DFT results

When GaTa (P2_13, #198) is calculated with r²SCAN, the mass per unit volume is 12.39 g/cc, the cohesive energy Ec is 5.47 eV per atom and the density of states at the Fermi energy is 0.648 per eV per atom.
When Al3Zr2C4 (P6_3/mmc, #194) is calculated with r²SCAN, the mass per unit volume is 4.80 g/cc, the energy above the convex hull of competing phases is -8 meV per atom, the cohesive energy Ec is 6.45 eV per atom and the density of states at the Fermi energy is 0.10 per eV per atom. When Al3Zr2C4 (P63mc) is measured, the density is 4.73 g/cm³ (ceramic).
We ran r²SCAN on Mg2PtCu3 (R-3m) and found that its mass per unit volume is 8.20 g/cc, its energy above the convex hull of competing phases is -6 meV per atom, its cohesive energy Ec is 3.84 eV per atom and its density of states at the Fermi energy is 0.26 per eV per atom.
We ran r²SCAN on paolovite (SnPd2) and found that its mass per unit volume is 10.90 g/cc, its energy above the convex hull of competing phases is -11 meV per atom, its cohesive energy Ec is 4.33 eV per atom and its density of states at the Fermi energy is 0.36 per eV per atom. Experimentally, it has a density of 11.08 g/cm³ (paolovite, calculated from cell, X-ray).
When NiZr5Sb3 (P6_3/mcm, #193) is calculated with PBEsol, the mass per unit volume is 8.11 g/cc, the energy above the convex hull of competing phases is -42 meV per atom and the density of states at the Fermi energy is 0.71 per eV per atom.
When InW31 (Fm-3m, #225) is calculated with r²SCAN, the mass per unit volume is 18.85 g/cc, the energy above the convex hull of competing phases is 56 meV per atom, the cohesive energy Ec is 7.74 eV per atom and the density of states at the Fermi energy is 0.41 per eV per atom.
When Sc4C2As (R-3m, #166) is calculated with r²SCAN, the mass per unit volume is 3.87 g/cc, the energy above the convex hull of competing phases is 131 meV per atom, the cohesive energy Ec is 5.70 eV per atom and the density of states at the Fermi energy is 0.27 per eV per atom.
When BaCaTe4 (P4/nbm) is calculated with r2SCAN+rVV10, the mass per unit volume is 5.50 g/cc, the energy above the convex hull of competing phases is 34 meV per atom and the cohesive energy Ec is 3.74 eV per atom.
We ran r2SCAN0 on CrMg15Si8O32 (C2/m, #12) and found that its mass per unit volume is 3.70 g/cc and its energy above the convex hull of competing phases is 62 meV per atom.
We ran r2SCAN+rVV10 on BaS3 (P-421m) and found that its mass per unit volume is 3.95 g/cc, its energy above the convex hull of competing phases is -53 meV per atom and its cohesive energy Ec is 4.19 eV per atom. Experimentally, it has a density of 3.94 g/cm³ (single crystal, X-ray density, X-ray diffraction).
When Sm2C3N6 (C2/m, #12) is calculated with r2SCAN+rVV10, the mass per unit volume is 4.74 g/cc and the energy above the convex hull of competing phases is -272 meV per atom.
We ran r²SCAN on Lu2MoO6 (C2/c) and found that its mass per unit volume is 8.21 g/cc, its energy above the convex hull of competing phases is -31 meV per atom and its cohesive energy Ec is 6.65 eV per atom.
When VTe4 (P4/mcc, #124) is calculated with r2SCAN+rVV10, the mass per unit volume is 6.35 g/cc, the energy above the convex hull of competing phases is 86 meV per atom and the cohesive energy Ec is 3.23 eV per atom.
When MoAs (P-6m2, #187) is calculated with r2SCAN+rVV10, the mass per unit volume is 8.86 g/cc, the energy above the convex hull of competing phases is 28 meV per atom, the cohesive energy Ec is 4.83 eV per atom and the density of states at the Fermi energy is 0.41 per eV per atom.
When ZnBa2O3 (C2/c, #15) is calculated with r2SCAN+rVV10, the mass per unit volume is 6.26 g/cc, the energy above the convex hull of competing phases is -32 meV per atom and the cohesive energy Ec is 4.97 eV per atom.
When Ti8C7N (Fm-3m, #225) is calculated with r²SCAN, the mass per unit volume is 4.97 g/cc, the energy above the convex hull of competing phases is -4 meV per atom, the cohesive energy Ec is 7.10 eV per atom and the density of states at the Fermi energy is 0.16 per eV per atom.